Simulation summary

intermetallic YPd6Al (space group No. 123), neutral Y monovacancy, 32-atom cell by DFT (r2SCAN) => N(E) within ~0.4 eV of EF 0.727 states/eV per atom
TiWCo4Ru2Al4 (space group No. 25) by PET-OMat-S (machine-learned potential) => S-wave velocity of the polycrystalline material 3.196 km s⁻¹, elastic-constant Debye temperature TD 453.7 K